Simulation summary

hybrid DFT (HSE06) run on Si-site C near the boundary between SiO₂ and polar-face 4H-SiC, 1.4 Å into the 4H-SiC from interface 2, the C face, (000-1), of 4H-SiC against SiO2, at a site bonded to 4 C (remark: one site in one model; one charge is only metastable; this method missed its lab check; includes rebonding) finished: E_vert(+1 → 0) − EV in 4H-SiC = 1.78 eV, reorganisation energy released in charge state 0 after vertical charge transition from +1 = 1.85 eV, total mass-weighted displacement, +1/0 = 3.8 amu^½ Å